Computed values

Formula; System; Method; Remark; Result
TiCl4 adsorbed on chlorinated α-Al2O3(0001), with 5.1 terminal Cl and 5.1 bridging OH per nm²; molecular adsorbate, areal density 0.73 nm⁻²; r²SCAN+rVV10; not checked against measurements; energy of adsorption, negative when adsorption is favorable -0.26 eV
NH2 on β-Si3N4(0001) with surface coverages of 6.0 OH/nm² and 6.0 NH/nm²; molecular adsorbate, areal density 0.67 nm⁻²; HSE06-D3//r²SCAN+rVV10; "not checked against measurements; the surface is metastable, as it has a lower form"; energy of adsorption, negative when adsorption is favorable -0.53 eV
atomic Cl adsorbed on Ni/Si-terminated NiSi(111) precovered with 1.9 acac per nm²; 1.54 nm² cell, acac: acetylacetonate; optB88-vdW//rev-vdW-DF2; the same calculation in rev-vdW-DF2 missed its lab check on clean surfaces; Ead (negative = bound) -3.82 eV
O2 on the hydroxylated (001) facet of monoclinic-phase HfO2 bearing 7.6 bridging OH nm⁻²; molecular adsorbate, areal density 0.95 nm⁻²; HSE06-D3//r²SCAN+rVV10; not checked against measurements; energy of adsorption, negative when adsorption is favorable -0.13 eV
TaCl5/Si(100)-(2×1) with NH2 and H on opposite ends of each dimer and every NH2 on the same side of the row; molecular adsorbate, areal density 0.85 nm⁻²; RPBE-D3//r²SCAN+rVV10; not checked against measurements; energy of adsorption, negative when adsorption is favorable -1.50 eV
H2 adsorbate on W(110); -; r²SCAN+rVV10//rev-vdW-DF2; the same calculation in rev-vdW-DF2 missed its lab check; Ead (negative = bound) -0.58 eV
Ti(N(CH3)2)2Cl2 adsorbed on Al-terminated γ-TiAl(110); -; r²SCAN+rVV10//rev-vdW-DF2; "the same calculation in rev-vdW-DF2 missed its lab check; the slab's lower magnetic state isn't used"; "Ead (negative = bound) -2.51 eV; formation energy (reference states: Ti(s), CH4(g), NH3(g), HCl(g), H2(g)) -2.19 eV"
RuH2(PF3)4 adsorbate on Ru(0001); -; RPBE//rev-vdW-DF2; "the same calculation in rev-vdW-DF2 missed its lab check; an adsorbed state has a lower form, perhaps behind a barrier; some starts fell apart, so it may be short-lived"; "Ead (negative = bound) 0.80 eV; reaction energy to form it from solid ruthenium and gaseous HF, PH3 and H2 -4.92 eV"
OH adsorbed on fluorinated bixbyite In2O3(111), with 3.4 bridging F per nm²; coverage 0.56 per nm², intact; r²SCAN+rVV10; not checked against measurements; energy of adsorption, negative when adsorption is favorable -1.30 eV
TiI4 adsorbed on the amorphous SiO2 surface carrying 4.1 OH per square nanometre; molecular adsorbate, areal density 0.69 nm⁻²; HSE06-D3//r²SCAN+rVV10; "the same calculation in r2SCAN+rVV10 missed its lab check; one small patch, and a learned potential made the glass; the surface is metastable, as it has a lower form"; energy of adsorption, negative when adsorption is favorable -1.10 eV
SiBr3I adspecies on the Si termination of C54 TiSi2(111); -; rev-vdW-DF2; this method missed its lab check; "Ead (negative = bound) -0.54 eV; formation energy relative to HBr(g), SiH4(g), HI(g) and H2(g) -3.45 eV"
Ir(CH2CHCH2)3 adsorbate on Ir(111); -; r²SCAN+rVV10//rev-vdW-DF2; the same calculation in rev-vdW-DF2 missed its lab check; "Ead (negative = bound) -1.71 eV; formation energy w.r.t. Ir(s) + CH4(g) + H2(g) 10.11 eV"
SiF2 adsorbed on Si-terminated IrSi(011) (axes b < a < c); -; rev-vdW-DF2; this method missed its lab check; "Ead (negative = bound) -2.83 eV; formation energy E_f with respect to gaseous HF, SiH4 and H2 -3.92 eV"
W(CO)6 on a free-standing MoS2 monolayer; molecular adsorbate, areal density 0.72 nm⁻²; ωB97M-V//r²SCAN+rVV10; not checked against measurements; energy of adsorption, negative when adsorption is favorable -0.45 eV
NF3 adsorbed on hydroxylated wurtzite ZnO(10-10), with 3.0 terminal OH, 3.0 bridging OH and 3.0 H2O per nm²; coverage 0.75 per nm², intact; ωB97M-V//r²SCAN+rVV10; "not checked against measurements; at best metastable, as a reacted form is lower in r2SCAN+rVV10"; energy of adsorption, negative when adsorption is favorable -0.25 eV
HfCp(NMe2)3 adsorbed on bare rutile TiO2(110); molecular adsorbate, areal density 0.87 nm⁻²; HSE06-D3//r²SCAN+rVV10; "not checked against measurements; depends on the slab's thickness; at best metastable, as a reacted form is lower in r2SCAN+rVV10"; energy of adsorption, negative when adsorption is favorable -1.57 eV